Computed values

## In-Ga-Zn oxide (amorphous, 5:1:3 metal atomic ratio), Zn atom (bonded to 4 O; 3.54 Å from the defect) at an O vacancy holding one H (charge +1; as H on metal; the missing O was bonded to 2 In and 2 Zn; nearest metals Zn at 1.9 Å, Zn at 2.0 Å, In at 2.2 Å, In at 2.4 Å and Ga at 3.3 Å)
HSE06 on r²SCAN geometries results
remark: such values missed their lab check; a learned potential made the glass
nuclear quadrupole coupling constant C_Q of ⁶⁷Zn: 18.1 MHz